Simulation summary

At the DD-PBE0 on HSE06 geometries level, a platinum–carbon defect pair (Pt(Si)–C(i)) in diamond cubic silicon in #227 (charge -1, spin 1/2, about Cs symmetry, nucleus: Si with 4 Si at 2.33 to 2.37 Å, 3.29 Å from the atom with the most spin, mean of 2 alike) (remark: the isotropic part lacks core polarization) shows a ²⁹Si Fermi contact term of -50.7 MHz and a silicon-29 dipolar hyperfine coupling constant (A∥ − A_iso)/2 of -5.23 MHz.